Calculations on the reaction SiHCl3(g) → SiCl3* + H* (dissociative adsorption; SiCl3 goes to the Si rest atom and H to the Si adatom) at an adatom and the nearest rest atom (bare Si and bare Si) on clean Si(111)-2×2 with adatoms (1.54 nm² surface cell) with transition-state theory on HSE06-D3(BJ)//r²SCAN+rVV10 (remark: r2SCAN+rVV10 missed its lab check on barriers; a barrierless path may exist) yield a base-10 logarithm of the forward reaction rate (s⁻¹ per vacant site) for the gaseous reactant at 1 Torr and 400 °C of 2.6, a base-10 logarithm of the forward reaction rate (s⁻¹ per vacant site) for the gaseous reactant at 1 Torr and 600 °C of 2.4, a base-10 logarithm of the forward reaction rate (s⁻¹ per vacant site) for the gaseous reactant at 1 Torr and 800 °C of 2.2, a base-10 logarithm of the forward reaction rate (s⁻¹ per vacant site) for the gaseous reactant at 1 Torr and 1000 °C of 2.2, a common logarithm of the rate coefficient in s⁻¹ for reaction from the adsorbed state at T = 400 °C of 9.4 and a common logarithm of the rate coefficient in s⁻¹ for reaction from the adsorbed state at T = 600 °C of 9.9. With transition-state theory on rev-vdW-DF2//r²SCAN+rVV10, we obtain for the reaction O-H* + B2H6 → O-B2H5* + H2 (first ligand exchange) on SiO2(101) surface (α-cristobalite) bearing 4.9 OH/nm² as single silanols (surface cell area 1.63 nm²) (remark: r2SCAN+rVV10 missed its lab check on barriers; a lower path may exist; other bonds change too) a log₁₀ of the rate of crossing the barrier from the gas, per free site, in s⁻¹, at p = 1 Torr and T = 100 °C of -7.2, a log₁₀ of the rate of crossing the barrier from the gas, per free site, in s⁻¹, at p = 1 Torr and T = 200 °C of -5.3, a log₁₀ of the rate of crossing the barrier from the gas, per free site, in s⁻¹, at p = 1 Torr and T = 300 °C of -4.0, a log₁₀ of the rate of crossing the barrier from the gas, per free site, in s⁻¹, at p = 1 Torr and T = 400 °C of -3.1, a log10 of the rate coefficient in s⁻¹ for crossing the barrier out of the adsorbed state at 100 °C of 0.0 and a log10 of the rate coefficient in s⁻¹ for crossing the barrier out of the adsorbed state at 200 °C of 2.4. Calculations on the reaction AsH3(g) → AsH2* + H* (dissociative adsorption; AsH2 goes to the Si atom and H to the Ge atom) at the two atoms of one dimer (bare Si and bare Ge) on clean (001) surface of silicon with 2×1 periodicity (surface cell area 2.36 nm²) with transition-state theory on RPBE//r²SCAN+rVV10 (remark: r2SCAN+rVV10 missed its lab check on barriers) yield a log₁₀ of the rate of crossing the barrier from the gas, per free site, in s⁻¹, at p = 1 Torr and T = 400 °C of 0.3, a log₁₀ of the rate of crossing the barrier from the gas, per free site, in s⁻¹, at p = 1 Torr and T = 600 °C of 0.8, a log₁₀ of the rate of crossing the barrier from the gas, per free site, in s⁻¹, at p = 1 Torr and T = 800 °C of 1.2, a log₁₀ of the rate of crossing the barrier from the gas, per free site, in s⁻¹, at p = 1 Torr and T = 1000 °C of 1.4, a log10 of the rate coefficient in s⁻¹ for crossing the barrier out of the adsorbed state at 400 °C of 7.9 and a log10 of the rate coefficient in s⁻¹ for crossing the barrier out of the adsorbed state at 600 °C of 9.0. Calculations on the reaction CH3(g) + H* → CH4(g) (abstraction by a radical) at a surface N adatom on H-covered GaN(0001)-2×2 with N adatoms (1.05 nm² cell) with transition-state theory on HSE06-D3(BJ)//r²SCAN+rVV10 (remark: r2SCAN+rVV10 missed its lab check on barriers; a higher saddle may lie on the way; the barrier may be largely the molecule's release from another site) yield a log₁₀ of the rate of crossing the barrier from the gas, per free site, in s⁻¹, at p = 1 Torr and T = 700 °C of 2.0, a log₁₀ of the rate of crossing the barrier from the gas, per free site, in s⁻¹, at p = 1 Torr and T = 900 °C of 2.4 and a log₁₀ of the rate of crossing the barrier from the gas, per free site, in s⁻¹, at p = 1 Torr and T = 1100 °C of 2.7. With transition-state theory on rev-vdW-DF2//r²SCAN+rVV10, we obtain for the reaction Zn(CH3)2(g) + H* → ZnCH3* + CH4(g) (exchange with a surface group; the molecule's C atom bonds to the surface group's H atom, and the rest of the molecule stays on the surface) at a surface P atom on GaP(001) 2×2 surface under H coverage (a single H on every dimer, surface cell of 1.18 nm²) (remark: not checked against measurements) a log₁₀ of the rate of crossing the barrier from the gas, per free site, in s⁻¹, at p = 1 Torr and T = 400 °C of -2.6, a log₁₀ of the rate of crossing the barrier from the gas, per free site, in s⁻¹, at p = 1 Torr and T = 550 °C of -1.8, a log₁₀ of the rate of crossing the barrier from the gas, per free site, in s⁻¹, at p = 1 Torr and T = 700 °C of -1.2, a log10 of the rate coefficient in s⁻¹ for crossing the barrier out of the adsorbed state at 400 °C of 5.8, a log10 of the rate coefficient in s⁻¹ for crossing the barrier out of the adsorbed state at 550 °C of 7.0 and a log10 of the rate coefficient in s⁻¹ for crossing the barrier out of the adsorbed state at 700 °C of 7.8. Calculations on the etch step (*Ge)(*GeH)2GeF + HF(g) → (*Ge)(*GeH)GeF2 + *GeH2 (HF breaking the Ge-Ge chain bond) on H-terminated Ge(110) (one H per surface Ge atom) (1.36 nm² supercell) with transition-state theory on r²SCAN+rVV10 (remark: this method missed its lab check on barriers) yield a base-10 logarithm of the reaction rate in s⁻¹ per unoccupied site, starting from the gaseous reactant at 1 Torr and 25 °C of -21.4, a base-10 logarithm of the reaction rate in s⁻¹ per unoccupied site, starting from the gaseous reactant at 1 Torr and 250 °C of -10.9, a base-10 logarithm of the reaction rate in s⁻¹ per unoccupied site, starting from the gaseous reactant at 1 Torr and 600 °C of -5.2, a common logarithm of the rate coefficient in s⁻¹ for crossing the barrier from the adsorbed state at 25 °C of -19.2, a common logarithm of the rate coefficient in s⁻¹ for crossing the barrier from the adsorbed state at 250 °C of -5.8 and a common logarithm of the rate coefficient in s⁻¹ for crossing the barrier from the adsorbed state at 600 °C of 1.4. With transition-state theory on r²SCAN+rVV10, we obtain for the reaction H2(g) + Cl* → H* + HCl(g) (exchange with a surface group; the two bonds swap partners) at a surface Si atom at a step's edge on otherwise H-covered 4H-SiC(000-1) with bilayer steps (a neighbouring Si bears H, 2.62 nm² cell) (remark: not checked against measurements) a log₁₀ of the rate of crossing the barrier from the gas, per free site, in s⁻¹, at p = 1 Torr and T = 1100 °C of -4.3, a log₁₀ of the rate of crossing the barrier from the gas, per free site, in s⁻¹, at p = 1 Torr and T = 1350 °C of -2.8 and a log₁₀ of the rate of crossing the barrier from the gas, per free site, in s⁻¹, at p = 1 Torr and T = 1600 °C of -1.6. With transition-state theory on ωB97M-V//r²SCAN+rVV10, we obtain for the ligand transfer F* + Si(CH3)4 → CH3* + SiF(CH3)3, which hands CH3 to a top Zr atom (originally bonded to 5 F and 3 O) on fluorine-terminated m-ZrO2(-111) with a F surface density of 18.0 nm⁻² (surface unit cell of 1.33 nm²) (remark: r2SCAN+rVV10 missed its lab check on barriers; a higher saddle may lie on the way; a lower path may exist; other bonds change too; the products lie above the transition state; the starting site has a lower form; the surface is metastable, as it has a lower form) a log10 of the rate per vacant site in s⁻¹ for barrier crossing from the gas phase, 1 Torr and 150 °C of -13.0, a log10 of the rate per vacant site in s⁻¹ for barrier crossing from the gas phase, 1 Torr and 250 °C of -10.4, a log10 of the rate per vacant site in s⁻¹ for barrier crossing from the gas phase, 1 Torr and 350 °C of -8.7, a log10 of the unimolecular rate constant in s⁻¹ at 150 °C, adsorbed state to transition state of -7.0, a log10 of the unimolecular rate constant in s⁻¹ at 250 °C, adsorbed state to transition state of -3.6 and a log10 of the unimolecular rate constant in s⁻¹ at 350 °C, adsorbed state to transition state of -1.3.